formula, space group, system, theory, remark, formation energy [eV]
AlIn₅P₆, Pmm2, "neutral aluminum antisite on the indium site (Al_In) (site 3 of 3), supercell size: 24 atoms, reference: pure elements", DFT (LDA), doubtful: it includes the strain energy of another functional's geometry, -0.49
Ag₂Eu₂PAs, P6̄m2, "neutral silver vacancy (V_Ag) (next to 3 P), supercell size: 24 atoms, reference: pure elements", MACE-MPA-0 (machine-learned potential), -, 0.13
AgF, P63/mmc, "neutral F interstitial, 36-atom cell, F-rich", PET-MAD-S 1.6 (machine-learned potential), -, -1.38
Zn₃CdSTe₃, Pm, "neutral sulfur antisite on the tellurium site (S_Te) (site 1 of 3), supercell size: 32 atoms, reference: pure elements", DFT-HSE06, doubtful: it includes the strain energy of another functional's geometry, -0.41
Ti₄Ca₄O₁₁, Pm, "neutral lithium in an interstitial position (Liᵢ), supercell size: 38 atoms, reference: pure elements", DFT-PBEsol, -, 0.91
AlGa₃P₃Sb, R3m, "neutral phosphorus antisite on the gallium site (P_Ga) (next to 4 P), supercell size: 32 atoms, reference: pure elements", DFT-PBEsol, doubtful, 2.15
RhAuCu14, Amm2, "neutral Au-on-Cu antisite (site 1 of 7), 48-atom cell, from the pure elements", SevenNet-0 (machine-learned potential), -, 0.02
In3N2P, P1, "neutral P interstitial, 24-atom cell, from the pure elements", DFT-PBEsol, doubtful: it includes the strain energy of another functional's geometry, 2.35
Al₃GaIn₂As₆, P3m1, "neutral interstitial arsenic (Asᵢ), supercell size: 36 atoms, reference: pure elements", r²SCAN+rVV10, doubtful: it includes the strain energy of another functional's geometry, 3.03
TiTa2VSi8, C2, "neutral Ta vacancy, 36-atom cell, from the pure elements", PET-OMAD-S (machine-learned potential), -, 1.65
In₈AuPd₆, R3̄, "neutral gold antisite on the palladium site (Au_Pd), supercell size: 30 atoms, reference: pure elements", DFT-r2SCAN, -, 0.58
Cd₅MgSe₂Te₄, P3m1, "neutral selenium vacancy (V_Se) (site 1 of 2), supercell size: 36 atoms, reference: pure elements", PET-OMat-S (machine-learned potential), -, 2.80
Al₈Sc₃La, Cm, "neutral aluminum vacancy (V_Al) (site 4 of 4), supercell size: 36 atoms, reference: pure elements", DFT-HSE06, doubtful: it includes the strain energy of another functional's geometry, 2.02
Ni₃La₂MgSb₄, P4̄m2, "neutral antimony vacancy (V_Sb) (site 1 of 3), supercell size: 30 atoms, reference: pure elements", r²SCAN+rVV10, -, 1.45
SnSi₈C, P1, "neutral silicon vacancy (V_Si) (site 7 of 8), supercell size: 30 atoms, reference: pure elements", r²SCAN+rVV10, -, 3.39
SnSc₃O, Pm3̄m, "neutral tin vacancy (V_Sn), supercell size: 35 atoms, reference: pure elements", DFT-PBEsol, -, 3.02